DFT results

[PBE+D3(BJ)] Sc2Bi2As3Br3 (C2/m, no. 12): average distance from the Br site to its first coordination shell = 3.059 Å
[rev-vdW-DF2] SnGe3Se2Te2 (Pm): minimum first-shell distance around Se = 2.581 Å, longest Se bond length in the first coordination shell = 3.198 Å
[PBE] Mg3Zn5SSe7 (Pm), +3% biaxial strain in the (010) plane: hole eff. mass (directional harmonic avg.) = 0.304 m_0, ΔE vs. the undeformed cell = 12.87 meV per atom, mean in-plane stress σ∥ (positive = tensile) = 2.845 GPa
[PBEsol] InSbSe3, nanosheet (remark: doubtful): ionization potential = 5.31 eV
[non-SCC DFTB+LJ (tight binding)] h-BN (P63/mmc), -0.75% biaxial strain in the (0001) plane: calculated Eg = 3.42 eV; vs measured: unstrained BN (hexagonal (α-BN), P63/mmc): band gap 6.0 eV (approximate)
[r2SCAN] ordered SnSe1.25S0.75 (Cm, no. 8), +1% (010) biaxial strain: longest S bond length in the first coordination shell = 2.613 Å, strain perpendicular to the (010) plane = -0.444 %
[r2SCAN] Ru2AsSi (Fm-3m, no. 225): cell volume per atom = 13.4 Å³/atom
[PBE0@PBE] Cd4SSe3 (Pm): calculated smallest direct gap = 2.264 eV
[PBEsol] TiN (titanium mononitride), +3% (110) biaxial strain: N(E) within ~0.2 eV of EF = 0.414 states/eV per atom, mean magnitude of the group velocity on the Fermi surface = 7.076 10⁵ m/s
[PBEsol] Zn3InGaO6 (R3m, no. 160), under 12 GPa: hole eff. mass (directional harmonic avg.) = 0.988 m_0
[rev-vdW-DF2] GaAs (gallium(III) arsenide) (P6_3/mmc, no. 194): mean magnitude of the group velocity on the Fermi surface = 3.857 10⁵ m/s
[PET-OMat-S (machine-learned potential)] WNbSi2 (Immm): VRH shear modulus G = 67.61 GPa, E_Hill = 180.7 GPa, Poisson's ratio (Voigt–Reuss–Hill average) = 0.336, speed of sound (longitudinal, polycrystalline) = 5.504 km s⁻¹, transverse wave speed cT in a polycrystalline solid = 2.735 km s⁻¹, elastic Debye temperature θD = 368.2 K